V$_{2}$ZrS$_{4}$Te$_{2}$ [#164], in the Hf$_{2}$ZrS$_{4}$Te$_{2}$ lattice by r2SCAN+rVV10 -> average nearest-neighbor distance ⟨d$_{NN}$⟩ 2.549 Å, mean V-site bond distance (CN = 3) 2.377 Å
La$_{3}$Pt$_{3}$InGaSn [#6], biaxially strained by -4.5% in the (100) plane, cell otherwise fixed by r²SCAN -> average nearest-neighbor distance ⟨d$_{NN}$⟩ 2.792 Å, shortest In–neighbor distance in the first coordination shell 2.791 Å, longest In–neighbour distance in the first coordination sphere 3.341 Å
KCdCrBr6 [P312], +1% biaxial strain in the (0001) plane, other dimensions held by HSE06 -> average nearest-neighbor distance ⟨d$_{NN}$⟩ 2.653 Å, shortest Br–neighbor distance in the first coordination shell 2.529 Å, longest Br–neighbour distance in the first coordination sphere 2.797 Å
calcium lanthanum telluride CaLa$_{3}$Te$_{4}$ [#65], in the SrLa$_{3}$Te$_{4}$ lattice by r²SCAN -> average nearest-neighbor distance ⟨d$_{NN}$⟩ 3.242 Å, mean Ca-site bond distance (CN = 6) 3.222 Å
intermetallic TiV$_{3}$Co$_{8}$ [#115], in the TiV$_{3}$Cr$_{8}$ lattice by r²SCAN -> average nearest-neighbor distance ⟨d$_{NN}$⟩ 2.477 Å, mean Co-site bond distance (CN = 6) 2.365 Å
FeNi9Cu2 [P4/mmm], +2.4% uniaxial strain along [001], other dimensions held by r²SCAN -> average nearest-neighbor distance ⟨d$_{NN}$⟩ 2.483 Å, shortest Fe–neighbor distance in the first coordination shell 2.483 Å, longest Fe–neighbour distance in the first coordination sphere 2.497 Å
ordered Sc$_{2}$Se$_{1.5}$Te$_{1.5}$ [#166], biaxially strained by +1.5% in the (0001) plane, cell otherwise fixed by HSE06+D3 -> average nearest-neighbor distance ⟨d$_{NN}$⟩ 2.773 Å, shortest Sc–neighbor distance in the first coordination shell 2.627 Å, longest Sc–neighbour distance in the first coordination sphere 2.890 Å
calcium vanadium manganese phosphide CaVMnP$_{2}$ [#119] by PBEsol -> average nearest-neighbor distance ⟨d$_{NN}$⟩ 2.461 Å, mean Ca-site bond distance (CN = 8) 3.013 Å
HfTaS2Se2, 2D sheet, in-plane εxx = εyy = +1.2% by r²SCAN -> average nearest-neighbor distance ⟨d$_{NN}$⟩ 2.537 Å, out-of-plane distance between the outermost atoms 3.240 Å, shortest Hf–neighbor distance in the first coordination shell 2.542 Å, longest Hf–neighbour distance in the first coordination sphere 2.669 Å
intermetallic TiPd [#129], in the TiAg lattice by PBEsol -> average nearest-neighbor distance ⟨d$_{NN}$⟩ 2.750 Å, mean Pd-site bond distance (CN = 12) 2.881 Å
Ti4GeSe10 [P-3m1], on the lattice of Ti4SnSe10 by r2SCAN+D3(BJ) -> average nearest-neighbor distance ⟨d$_{NN}$⟩ 2.563 Å, mean Ge-site bond distance (CN = 6) 2.559 Å
87R-SiC [R3m], +1.5% uniaxial strain along [1-100], other dimensions held by HSE06 -> average nearest-neighbor distance ⟨d$_{NN}$⟩ 1.889 Å, shortest Si–neighbor distance in the first coordination shell 1.888 Å, longest Si–neighbour distance in the first coordination sphere 1.901 Å
intermetallic Au$_{3}$AgPb$_{4}$ [#146], in the Au$_{3}$AgSn$_{4}$ lattice by PBEsol -> average nearest-neighbor distance ⟨d$_{NN}$⟩ 2.835 Å, d$_{avg}$ (Pb site to first-shell neighbours) 2.956 Å
ordered Sn$_{0.5}$Si$_{2.5}$N$_{4}$ [#6], +6.75% [010]/[001] shear strain by HSE06 -> average nearest-neighbor distance ⟨d$_{NN}$⟩ 1.744 Å, shortest Sn–neighbor distance in the first coordination shell 1.924 Å, longest Sn–neighbour distance in the first coordination sphere 1.997 Å
CoOF [P41212], spins 90° spiral by PBEsol -> average nearest-neighbor distance ⟨d$_{NN}$⟩ 1.836 Å
Zr$_{4}$VB$_{3}$N$_{2}$ [#166], in the Zr$_{4}$VC$_{3}$N$_{2}$ lattice by PBEsol -> average nearest-neighbor distance ⟨d$_{NN}$⟩ 2.229 Å, mean B-site bond distance (CN = 6) 2.268 Å
intermetallic V$_{6}$RuCo [#200], under uniaxial strain of +1% in the [001] direction, other dimensions fixed by r²SCAN -> average nearest-neighbor distance ⟨d$_{NN}$⟩ 2.400 Å, shortest Co–neighbor distance in the first coordination shell 2.616 Å, longest Co–neighbour distance in the first coordination sphere 2.637 Å
ordered Ba$_{0.8}$Ca$_{0.2}$O [#87], in the Sr$_{4}$CaO$_{5}$ lattice by r²SCAN -> average nearest-neighbor distance ⟨d$_{NN}$⟩ 2.415 Å, mean Ba-site bond distance (CN = 6) 2.607 Å
rubidium niobium sulfide RbNbS$_{3}$ [#38], in the KNbS$_{3}$ lattice by PBEsol -> average nearest-neighbor distance ⟨d$_{NN}$⟩ 2.484 Å, mean Rb-site bond distance (CN = 11) 3.401 Å
intermetallic Pd$_{5}$SnPb [#123], in the Pd$_{5}$SnGe lattice by r²SCAN -> average nearest-neighbor distance ⟨d$_{NN}$⟩ 2.648 Å, mean Pb-site bond distance (CN = 8) 2.626 Å
nickel copper sulfide Ni$_{2}$CuS$_{6}$ [#12], in the Ni$_{2}$CuSe$_{6}$ lattice by r2SCAN+D3(BJ) -> average nearest-neighbor distance ⟨d$_{NN}$⟩ 2.291 Å, mean S-site bond distance (CN = 3) 2.365 Å
intermetallic Ti$_{2}$PdNi$_{3}$Al$_{2}$ [#156], under uniaxial strain of +2% in the [1-100] direction, other dimensions fixed by r²SCAN -> average nearest-neighbor distance ⟨d$_{NN}$⟩ 2.450 Å, shortest Pd–neighbor distance in the first coordination shell 2.505 Å, longest Pd–neighbour distance in the first coordination sphere 2.781 Å
Cd2CrAl3O8 [R-3m], on the lattice of Zn2CrAl3O8 by r²SCAN -> average nearest-neighbor distance ⟨d$_{NN}$⟩ 1.896 Å, mean Cd-site bond distance (CN = 4) 2.041 Å
Ga$_{3}$Al$_{2}$P$_{3}$As$_{2}$ [#160], in the In$_{3}$Al$_{2}$P$_{3}$As$_{2}$ lattice by r²SCAN -> average nearest-neighbor distance ⟨d$_{NN}$⟩ 2.495 Å, mean Ga-site bond distance (CN = 4) 2.516 Å
HfZr3SiO10 [R3m], on the lattice of HfZr3TiO10 by r²SCAN -> average nearest-neighbor distance ⟨d$_{NN}$⟩ 2.083 Å, mean Si-site bond distance (CN = 8) 2.032 Å
Cs4TaV3N8 [P-4m2], on the lattice of Cs4TaNb3N8 by r²SCAN -> average nearest-neighbor distance ⟨d$_{NN}$⟩ 2.305 Å, mean V-site bond distance (CN = 4) 1.877 Å
intermetallic Y$_{2}$Pt$_{10}$In$_{3}$Ga [#38], in the Y$_{2}$Pt$_{10}$Al$_{3}$Ga lattice by r²SCAN -> average nearest-neighbor distance ⟨d$_{NN}$⟩ 2.715 Å, mean In-site bond distance (CN = 12) 2.785 Å
SnSb2O6 [C2/c], -2.4% biaxial strain in the (001) plane, other dimensions held by r²SCAN -> average nearest-neighbor distance ⟨d$_{NN}$⟩ 1.960 Å, shortest O–neighbor distance in the first coordination shell 1.888 Å, longest O–neighbour distance in the first coordination sphere 2.074 Å
magnesium titanium sulfide MgTiS$_{3}$ [#15], in the MgSiS$_{3}$ lattice by r²SCAN -> average nearest-neighbor distance ⟨d$_{NN}$⟩ 2.271 Å, mean Ti-site bond distance (CN = 4) 2.245 Å
PF$_{4}$ [#1], in the AsF$_{4}$ lattice by r2SCAN+D3(BJ) -> average nearest-neighbor distance ⟨d$_{NN}$⟩ 1.569 Å, d$_{avg}$ (P site to first-shell neighbours) 1.671 Å
barium platinum germanide BaPt$_{3}$Ge [#107], in the BaAu$_{3}$Ge lattice by r²SCAN -> average nearest-neighbor distance ⟨d$_{NN}$⟩ 2.713 Å, d$_{avg}$ (Pt site to first-shell neighbours) 2.771 Å
tin bismuth zirconium oxide SnBi$_{2}$ZrO$_{6}$ [#146], +4.5% [0001]/[1-100] shear strain by HSE06 -> average nearest-neighbor distance ⟨d$_{NN}$⟩ 2.147 Å, shortest Sn–neighbor distance in the first coordination shell 2.283 Å, longest Sn–neighbour distance in the first coordination sphere 2.732 Å